Compound & Space group & Case & Functional & Result & experiment \\
\hline
Cu2 Te1 & C2/m & - & r2SCAN+rVV10 & density 7.53 g/cm³; energy above competing phases 12 meV/atom; cohesive energy 3.64 eV/atom; states at Fermi level 0.23 per eV per atom & Cu2 Te1 (phase not stated): density = 7.27 g/cm³, cohesive energy = 3.18 eV per atom (heats of formation) \\
SrTi2O5 & Pnma & gap: own, wavelength: 589, thickness: 500 & r2SCAN with independent particles and r2SCANh's gap, at 589 nm & refractive index at 589 nm, if that lies below the direct gap 2.10; birefringence at 589 nm, if that lies below the direct gap 0.096 & - \\